First-principles data

HfIr3 [Pm-3m] by PET-OMat-S (machine-learned potential) (remark: without LO-TO splitting) => ω_max(Γ) 170 cm^-1
Ba2Nb2O7 [C2/m, no. 12], under 4 GPa pressure by DFT (PBEsol) (remark: without LO-TO splitting) => ω_max(Γ) 865 cm^-1
ZnNi2Ga [Fm-3m, no. 225] by MACE-MPA-0 (machine-learned potential) (remark: without LO-TO splitting) => ω_max(Γ) 204 cm^-1
TiPt2S2Se4 [P3m1, no. 156], ε_biax = -1% in the (0001) plane by GFN1-xTB (tight binding) (remark: doubtful: it relaxed to a cell whose proportions differ from the given one's by over 8%; without LO-TO splitting) => ω_max(Γ) 274 cm^-1
Nb2Sn [Cmmm, no. 65], using the Hf2Sn cell parameters by DFT (PBEsol) (remark: without LO-TO splitting) => ω_max(Γ) 191 cm^-1
Cs2RbRhCl6 [Fm-3m, no. 225], +1.5% [110]/[001] shear strain by r2SCAN meta-GGA (remark: without LO-TO splitting) => ω_max(Γ) 323 cm^-1
SrMgZn2Ge2 [P-3m1, no. 164] by PET-OMAD-S (machine-learned potential) (remark: without LO-TO splitting) => ω_max(Γ) 228 cm^-1
BaRh2Sb2 [I4/mmm, no. 139] by DFT (PBEsol) (remark: without LO-TO splitting) => ω_max(Γ) 223 cm^-1
NaICl2 [C2/c, no. 15], ε_biax = +1% in the (001) plane by PBE0 (remark: without LO-TO splitting) => ω_max(Γ) 272 cm^-1
Ba2Mg3Al [R-3m, no. 166] by DFT (PBEsol) (remark: without LO-TO splitting) => ω_max(Γ) 236 cm^-1
Zn8PdPt [P4/m] by r2SCAN meta-GGA (remark: without LO-TO splitting) => ω_max(Γ) 204 cm^-1
Co3Si2 [R-3m, no. 166], using the Co3Ge2 cell parameters by MACE-MPA-0 (machine-learned potential) (remark: without LO-TO splitting) => ω_max(Γ) 349 cm^-1
Ga2AlTe3 [C2/m, no. 12], uniaxially strained by +2.4% along [010], zero transverse strain by r2SCAN+D3(BJ) (remark: without LO-TO splitting) => ω_max(Γ) 374 cm^-1
KCuCl2 [R-3m], +2% biaxial strain in the (0001) plane by r2SCAN meta-GGA (remark: without LO-TO splitting) => ω_max(Γ) 411 cm^-1
TaRuCo [P6_3/mmc, no. 194], -3% uniaxial strain parallel to [0001] by MACE-MPA-0 (machine-learned potential) (remark: without LO-TO splitting) => ω_max(Γ) 242 cm^-1
EuAg3Ga [I4mm, no. 107] by r2SCAN meta-GGA (remark: without LO-TO splitting) => ω_max(Γ) 191 cm^-1